Q: What does r2SCAN+U give for CoSbO₄ (space group No. 65)?
A: The Sb NQCC (absolute value) is 128 MHz and the highest NQR transition frequency for Sb is 34.7 MHz.

Task: estimate the r2SCAN+U result for manganese gallate (space group No. 82).
Answer: O NQCC (absolute value) 4.72 MHz and highest NQR transition frequency for O 1.32 MHz

Task: estimate the r²SCAN result for BaRuInGa₂ (space group No. 123).
Answer: Ru NQCC (absolute value) 4.54 MHz, highest NQR transition frequency for Ru 1.36 MHz, principal component of the electric field gradient at the indium site -32.4 ×10²¹ V/m², asymmetry parameter of the electric field gradient at In 0.00, In NQCC (absolute value) 606 MHz and highest NQR transition frequency for In 101 MHz

Task: estimate the r2SCAN+rVV10 result for CuAsS (space group R-3m).
Answer: As NQCC (absolute value) 29.1 MHz, highest NQR transition frequency for As 14.5 MHz, principal component of the electric field gradient at the sulfur site 0.69 ×10²¹ V/m², asymmetry parameter of the electric field gradient at S 0.03, S NQCC (absolute value) 1.16 MHz and highest NQR transition frequency for S 0.578 MHz

Task: estimate the r²SCAN result for KCeCu₂P₂ (space group No. 164).
Answer: Cu NQCC (absolute value) 55.3 MHz, highest NQR transition frequency for Cu 27.6 MHz, principal component of the electric field gradient at the phosphorus site -1.78 ×10²¹ V/m² and asymmetry parameter of the electric field gradient at P 0.00

Q: What does r2SCAN+U give for Ca₂NiPtO₆ (space group No. 12)?
A: The Ni NQCC (absolute value) is 3.68 MHz and the highest NQR transition frequency for Ni is 1.87 MHz.

Q: What does r2SCAN+rVV10 give for MnCr2Te6 (space group C2/m)?
A: The Cr NQCC (absolute value) is 0.373 MHz and the highest NQR transition frequency for Cr is 0.202 MHz.

Q: What does r²SCAN give for Sc₂HfNi₄Ge₄ (space group No. 71)?
A: The Hf NQCC (absolute value) is 148 MHz, the highest NQR transition frequency for Hf is 30.3 MHz, the principal component of the electric field gradient at the nickel site is -2.46 ×10²¹ V/m², the asymmetry parameter of the electric field gradient at Ni is 0.49, the Ni NQCC (absolute value) is 9.62 MHz and the highest NQR transition frequency for Ni is 5.00 MHz.